[mBEEF] A15 V3Ir (Pm-3n): density of electronic states g(E) within roughly 0.4 eV on either side of the Fermi level = 0.724 states/eV per atom
[r²SCAN] Rh4Ir (R-3m): density of electronic states g(E) within roughly 0.4 eV on either side of the Fermi level = 1.227 states/eV per atom